| crystal | symmetry | case | functional | remark | result |
|---|---|---|---|---|---|
| BaZrO₃ | R3̄c, #167 | K_{Ba} defect, in the growth that favours it most | r2SCAN with HSE06 band edges | further charges may be stable | midgap formation energy -0.69 eV |
| Sr₂DyNbO₆ | P2₁/c, #14 | V_{O} defect, site 4e at 0.18 0.02 0.27 | r2SCAN with HSE06 band edges | further charges may be stable | no-phonon line energy for hole trapping by the defect in charge state +1 3.54 eV; lattice relaxation energy for hole capture by the +1 charge state 1.06 eV; average vibrational quantum for hole capture by a center of charge +1 53 meV; lower-bound estimate of the Huang–Rhys parameter S for hole trapping in charge state +1 20.2; classical energy barrier for hole capture by multiphonon emission at charge +1 1.44 eV; emission peak energy for radiative hole capture in charge state +1 2.48 eV |